r²SCAN run on a-InGaZnO4 at a low density of 4.75 g/cm³, Ga atom (bonded to 5 O; 3.29 Å from the defect) at an O vacancy (charge 0; the missing O was bonded to 2 In and 1 Zn; nearest metals In at 1.8 Å, Zn at 2.2 Å, In at 2.5 Å, Ga at 3.3 Å and In at 3.6 Å) (remark: not checked against measurements; a learned potential made the glass; includes a lasting rearrangement of the glass; with the core hole its sign may differ) finished: initial-state Ga 1s binding-energy shift (relative to its element's mean in the defect-free film) = 0.30 eV, initial-state Ga 1s binding-energy shift (relative to the same atom without the defect) = 0.16 eV